Calculated properties

WBe2C2 (P63/mmc) (no spin) was studied in DFT-HSE06, where its theoretical smallest valence-to-conduction band separation at the same k-point equals 0.37 eV and its density equals 9.40 g cm⁻³.
Within DFT-HSE06, Cr3TcBe (R3m) is found to have a theoretical smallest valence-to-conduction band separation at the same k-point of 0.38 eV.